Compound  Space group  System  measured  Functional  Theoretical band gap [eV]
LiSbTe2  No. 5  -  -  GGA-PBEsol  0.21
Fe4LaP12  No. 204  +2.25% biaxial strain in (001), no Poisson relaxation  unstrained Fe4LaP12 (Fe4LaP12 type, Im-3): band gap = 0 eV (a metal, no gap)  LDA  0.00
HfO8Zr3  No. 115  strained +4.5% in shear between [001] and [110]  -  PBE0@PBE  6.90
cubic strontium titanate  No. 221  -0.8% uniaxial strain parallel to [111]  unstrained SrTiO3 (perovskite, Pm-3m): band gap = 3.1 eV (indirect)  GW (G0W0 from PBE)  3.34